{"formula": "HfZrRh₆", "sg": "#123", "xc": "DFT-PBEsol", "elastic constant C33 [GPa]": 351.2, "elastic constant C44 [GPa]": 164.8, "VRH Poisson's ratio": 0.279, "polycrystalline P-wave velocity [km/s]": 5.752, "transverse sound velocity vt of the polycrystalline aggregate [km/s]": 3.187, "Debye characteristic temperature from elastic data [K]": 430.3}
{"formula": "Li₂MgGeTe₄", "sg": "#82", "xc": "DFT (LDA)", "elastic constant C33 [GPa]": 38.25, "elastic constant C44 [GPa]": 12.13, "VRH Poisson's ratio": 0.362, "polycrystalline P-wave velocity [km/s]": 3.095, "transverse sound velocity vt of the polycrystalline aggregate [km/s]": 1.439, "Debye characteristic temperature from elastic data [K]": 155.6}
{"formula": "CaLu₂AlO", "sg": "#123", "xc": "HSE12s", "elastic constant C33 [GPa]": 133.5, "elastic constant C44 [GPa]": 59.98, "VRH Poisson's ratio": 0.201, "polycrystalline P-wave velocity [km/s]": 4.621, "transverse sound velocity vt of the polycrystalline aggregate [km/s]": 2.826, "Debye characteristic temperature from elastic data [K]": 340.0}
{"formula": "CaSb2SnO6", "sg": "R3", "xc": "DFT-PBEsol", "elastic constant C33 [GPa]": 40.59, "elastic constant C44 [GPa]": 21.05, "VRH Poisson's ratio": 0.216, "polycrystalline P-wave velocity [km/s]": 3.686, "transverse sound velocity vt of the polycrystalline aggregate [km/s]": 2.218, "Debye characteristic temperature from elastic data [K]": 291.7}